DFT results

- MeOH adsorbed on Pt(111), with a quarter layer of O in fcc hollows (2×2), coverage 0.94 per nm², intact: rev-vdW-DF2 shortest adsorbate–surface O–Pt distance 2.32 Å